Calculated properties

- Co7Pd2 in P-62m: PBEsol DOS within ~0.2 eV of EF 0.943 states/eV per atom, near-EF spin polarization -67.20 %, Voigt–Reuss–Hill shear modulus 56.73 GPa, Young's modulus (Voigt–Reuss–Hill average) 156.6 GPa, C11 318.2 GPa, C12 213.8 GPa
- MgLa3O in Pm-3m, -2% uniaxial strain along [001]: OFR2 DOS within ~0.2 eV of EF 0.781 states/eV per atom
- RuNi5 in Amm2, +2.4% biaxial strain in the (010) plane: PBEsol DOS within ~0.2 eV of EF 1.751 states/eV per atom, near-EF spin polarization -49.54 %, largest local magnetic moment (spin contribution) 0.774 μ_B, E(ε) − E(0) 14.84 meV per atom, half-trace of the in-plane stress tensor (compression negative) 8.989 GPa
- Cu6MnMo in P-6m2, keeping the MoMnCo6 lattice: PBEsol DOS within ~0.2 eV of EF 0.694 states/eV per atom, near-EF spin polarization -19.36 %, largest local magnetic moment (spin contribution) 3.322 μ_B